freestanding (1̄01)-oriented monoclinic ZrO₂ (P21/c) thin film with a thickness of 8 cation layers, with 2 × (O replaced by 2 F) on each face per 35 Å² cell by r2SCAN+rVV10 (remark: not checked against measurements) -> mean bond length of F bound to 1 cation (at the surface) 1.90 Å, mean Bader charge of F bound to 1 cation (at the surface) -0.68 e, mean bond length of F bound to 2 cations (at the surface) 2.20 Å, mean Bader charge of F bound to 2 cations (at the surface) -0.76 e, mean bond length of O bound to 3 cations (at the surface) 2.09 Å, mean Bader charge of O bound to 3 cations (at the surface) -1.28 e
cubic In₂O₃, substitutional F impurity at the O site next to a substitutional N impurity at the O site, charge +1, spin 1/2, about C1 symmetry, nucleus: In with 5 O at 2.09 to 2.21 Å and 1 N at 2.54 Å, 2.54 Å from the atom with the most spin by hybrid DFT (HSE06) (remark: the isotropic part lacks core polarization) -> isotropic ¹¹⁵In hyperfine coupling a -191 MHz, axial ¹¹⁵In hyperfine coupling b (A∥ = a + 2b) 12.7 MHz
OH-terminated α-cristobalite SiO₂(101) bearing 4.9 single Si–OH groups per square nanometer, N atom (in C3H10N, which has no bond to the surface; bonded to 2 H and 2 C; donating 2 H bonds to O) of reacted HNEtMe (turned into C3H10N (with H from the slab, with no bond to the surface)), coverage 0.61 per nm² by r2SCAN ΔSCF on r2SCAN+rVV10 geometries (remark: not checked against measurements; other products may be lower) -> core-level N 1s binding-energy shift (relative to N bonded to H and 2 C in gaseous HNEtMe) 2.20 eV, initial-state part of the N 1s shift (relative to N bonded to H and 2 C in gaseous HNEtMe) 3.13 eV, final-state (screening) part of the N 1s shift (relative to N bonded to H and 2 C in gaseous HNEtMe) -0.93 eV
clean MgO(100) with adsorbed H₂, coverage 0.71 per nm², intact by RPBE-D3//r2SCAN+rVV10 -> adsorption energy (negative if bound) -0.11 eV
clean TiN(100) surface, reaction Ru(tmm)(CO)3 → Ru(tmm)(CO)2* + CO* (Ru(tmm)(CO)3 = tricarbonyl(trimethylenemethane)ruthenium) at a full inhibitor layer of butyltrihydroxysilane (bound by Si(nBu)(OH)3 → SiC4H11O3* + ½ H2; 5.6 per nm²), 1.78 nm² cell by r2SCAN+rVV10 (remark: not checked against measurements; a surface atom is drawn up, over an unknown barrier; from a constrained structure, not a true saddle; its electronic state is in doubt) -> activation barrier (from the adsorbed state) 9.85 eV
MoCl₄Br⁻(g) → MoCl₄⁻(g) + Br(g) by ωB97M-V//ωB97X-D3(BJ) (remark: not checked against measurements; far from the other functionals) -> dissociation energy at 0 K 2.49 eV
gas-phase ligand-exchange reaction BCl₃ + BH₃ → BHCl₂ + BH₂Cl by r2SCAN-D4//ωB97X-D3(BJ) (remark: not checked against measurements) -> transition-state enthalpy at 298 K (relative to the separated reactants, singlet path, step 1 of 2) -14.9 kJ/mol
TS3 for Ge–Si bond cleavage in GeHF₂-SiH₃ (SiGe cluster model) by aqueous HF₂⁻, 3 further explicit waters, etchant at 1 mol/L, associative path; at this point: Ge-Si breaks and H transfer by ωB97M-V/SMD//B3LYP-D4 -> Ge-Si Wiberg bond order (bond to the leaving group) 0.19, intrinsic atomic orbital charge on the central Ge 1.56 e, intrinsic atomic orbital charge on the leaving Si -0.19 e
gas-phase ligand-exchange reaction AlCl₃ + Al(C₂H₅)₃ → Al(C₂H₅)Cl₂ + Al(C₂H₅)₂Cl by ωB97X-D3(BJ) -> reaction entropy at 298 K and 1 bar 16.2 J/(mol K), zero-point contribution to the reaction enthalpy 2.4 kJ/mol
Cl-doped Σ11 (113)[11̄0] symmetric tilt grain boundary in bcc Mo, one solute atom per 0.99 nm² by DFT (r2SCAN) (remark: this method missed its lab check) -> segregation energy from a substitutional site in bulk Mo (negative if bound) (most stable site) -2.59 eV
amorphous Al₂O₃ with 7.2×10¹⁴ OH/cm², reaction O-H* + Mo(NtBu)2(NMe2)2 → O-Mo(NtBu)2(NMe2)* + HNMe2 (Mo(NtBu)2(NMe2)2 = bis(tert-butylimido)bis(dimethylamido)molybdenum) at a full inhibitor layer of ethanol (bound by EtOH + OH* → C2H5O* + H2O; 5.4 per nm²), less one molecule per cell,, 1.11 nm² cell, gas at 10 Pa by transition-state theory on r2SCAN+rVV10 (remark: not checked against measurements; crowded by its periodic images; from a constrained structure, not a true saddle; one patch of a glass that a learned potential made; the slab has a lower form; the top may be a constrained point on the way into the layer; with estimated vibrations) -> log10 of the net rate per site in s⁻¹, ignoring competing reactions (150 °C) -23.9, log10 of the net rate per site in s⁻¹, ignoring competing reactions (250 °C) -20.8, log10 of the net rate per site in s⁻¹, ignoring competing reactions (350 °C) -18.7
bare, unpassivated NiSi(010) (space group No. 62, Pnma setting, b shortest), Br atom (in Br3Si; bonded to Si; one of 2 alike) of reacted SiBr4 (split into Br3Si (on Ni and Si) and Br (on Si)), coverage 0.89 per nm² by PBEsol ΔSCF on r2SCAN+rVV10 geometries (remark: its lab check passed, but had no case like this; the thin slab distorts; the surface is metastable, as it has a lower form; other products may be lower) -> core-level Br 3d5/2 binding energy (from the Fermi level, calibrated to one measured line) 69.64 eV